When germanium substituting for aluminum in AlPdLi2 (space group F-43m, cubic) (site fraction 1/8) is calculated with vdW-DF-cx (remark: doubtful: it includes the strain energy of another functional's geometry), the ΔE_sub is -0.32 eV.

When silicon substituting for aluminum in aluminum orthotantalate (space group Cmmm, orthorhombic) (site fraction 1/4) is calculated with SevenNet-0 (machine-learned potential), the ΔE_sub is 1.40 eV.

When mercury substituting for magnesium (site 3 of 3) in Mg5Se2Te3 (space group C2/m, monoclinic) (site fraction 1/15) is calculated with DFT-r2SCAN, the ΔE_sub is 2.62 eV.

When antimony substituting for hafnium in HfSnO4 (space group Cmmm, orthorhombic) (site fraction 1/4) is calculated with PET-MAD-S 1.6 (machine-learned potential), the ΔE_sub is 7.33 eV.

We ran DFT (LDA) on zinc substituting for aluminum in nickel monoaluminide (space group R-3m, rhombohedral) (site fraction 1/16) (remark: doubtful: it includes the strain energy of another functional's geometry) and found that its ΔE_sub is 0.45 eV.

When zinc substituting for gallium (2-fold site) in Ga5Pd (space group I4/mcm, tetragonal) (site fraction 1/20) is calculated with DFT-PBEsol (remark: doubtful), the ΔE_sub is 0.04 eV.

We ran PET-OMAD-S (machine-learned potential) on carbon substituting for nitrogen in osbornite (titanium(III) nitride) (site fraction 1/16) and found that its ΔE_sub is 1.73 eV.

We ran r2SCAN+SOC on bismuth substituting for tin (next to 4 Ge) in Sn2GeSi (space group P3m1, trigonal) (site fraction 1/16) (remark: doubtful: it includes the strain energy of another functional's geometry) and found that its ΔE_sub is 0.97 eV.

We ran DFT-r2SCAN on phosphorus substituting for sulfur in Zn6SSe5 (space group P3m1, trigonal) (site fraction 1/4) and found that its ΔE_sub is 2.44 eV.

When tellurium substituting for antimony in Al4As3Sb (space group Pmm2, orthorhombic) (site fraction 1/4) is calculated with DFT-r2SCAN, the ΔE_sub is 0.56 eV.

When vanadium substituting for tungsten in WNbSSe3 (space group P3m1, trigonal) (site fraction 1/4) is calculated with vdW-DF-C09 (remark: doubtful: it includes the strain energy of another functional's geometry), the ΔE_sub is -0.45 eV.

When F substituting for O (site 3 of 5) in SiO2 (space group C2) (1 in 16) is calculated with SevenNet-l3i5 (machine-learned potential), the ΔE_sub is 2.22 eV.